When orthorhombic BaCaV2O7 [Pnma] is calculated with r2SCAN shifted to the HSE06 gap, the energy at which direct absorption first reaches 1 per micrometre is 4.86 eV, the calculated absorption onset relative to the band gap is 0.01 eV, the energy at which direct absorption first reaches 10 per micrometre is 5.22 eV, the linear absorption coefficient (direct transitions, 589 nm) is 0.00 per μm and the maximum theoretical PV efficiency for a 0.5-micrometer-thick absorber (direct absorption only) is 0.0 %.
When monoclinic La4RuRh2 [C2/m] is calculated with r2SCAN, the E_f is -0.6 eV per atom.
We ran r2SCAN on tetragonal Nb5Cr4Fe [P4/mmm] and found that its saturation magnetisation μ_0M_s is 0.16 T and its spin polarisation at the Fermi level is -57 %.
When monoclinic Ni5Cu5Zn2 [C2/m] is calculated with r2SCAN, the resistivity–mean free path product along the worst axis is 14.9 ×10⁻¹⁶ Ω m².
We ran r2SCAN on Sc4RhPt2Ag [R-3m] and found that its real part of the dielectric function at 633 nm is -4.6 and its ε″(633 nm) is 8.6.
We ran r2SCAN+U on monoclinic CoAlF5 [C2/m] and found that its Co 3d orbital occupancy per atom is 7.1, its band center ε_3d − E_VBM of occupied Co states is -2.18 eV, its Al 3p orbital occupancy per atom is 0.5, its band center ε_3p − E_VBM of occupied Al states is -5.39 eV, its F 2p orbital occupancy per atom is 5.7 and its band center ε_2p − E_VBM of occupied F states is -3.90 eV.
When orthorhombic CeNiSnH [Pnma] is calculated with r2SCAN, the ε_2 at 0.5 eV excluding the intraband (Drude) term is 31, the ε_2 at 0.75 eV excluding the intraband (Drude) term is 24, the ε_2 at 1 eV excluding the intraband (Drude) term is 26, the ε_2 at 1.25 eV excluding the intraband (Drude) term is 27, the ε_2 at 1.5 eV excluding the intraband (Drude) term is 25 and the ε_2 at 2 eV excluding the intraband (Drude) term is 16.
When Fr2TbAgBr6 [Fm-3m] is calculated with r2SCAN+rVV10, the Tb–Br nearest-neighbor distance is 2.78 Å, the Ag–Br nearest-neighbor distance is 2.82 Å and the Fr–Br nearest-neighbor distance is 3.96 Å.
When monoclinic Y4GePSe2 [P2/m] is calculated with r2SCAN, the 46 component of the elastic stiffness tensor in Voigt notation is 17.4 GPa.
When monoclinic CaY5S6 [C2/m] is calculated with r2SCAN, the ε_2 at 3 eV excluding the intraband (Drude) term is 0.95 and the ε_2 at 5 eV excluding the intraband (Drude) term is 3.2.
We ran r2SCAN on HfPtSb [Pnma] and found that its V/N is 20 A^3/atom.
We ran HSE06 on HfCl3 [P63/mcm] and found that its calculated band gap with SOC is 0.00 eV.
When orthorhombic ScMoSi [Pnma] is calculated with r2SCAN, the EFG V_zz (Sc) is 1.23 ×10²¹ V/m², the scandium electric field gradient (EFG) asymmetry parameter is 0.44, the Sc NQCC (absolute value) is 6.54 MHz, the maximum scandium nuclear quadrupole resonance (NQR) frequency is 1.37 MHz, the EFG V_zz (Mo) is 5.27 ×10²¹ V/m² and the molybdenum electric field gradient (EFG) asymmetry parameter is 0.45.
When Cu3ZnCr8Se16 [R3m] is calculated with r2SCAN, the copper 3d density of states at the Fermi energy per eV per copper atom is 0.42, the zinc 3d density of states at the Fermi energy per eV per zinc atom is 0.014, the chromium 3d density of states at the Fermi energy per eV per chromium atom is 0.24 and the selenium 4p density of states at the Fermi energy per eV per selenium atom is 0.42.
When tetragonal Y2MgPt3Si4 [P-4m2] is calculated with r2SCAN, the E_f is -1.0 eV per atom.
When orthorhombic Y6GaAl5 [Cmmm] is calculated with r2SCAN, the electronic density of states at the Fermi level N(E_F) is 0.33 per eV per atom.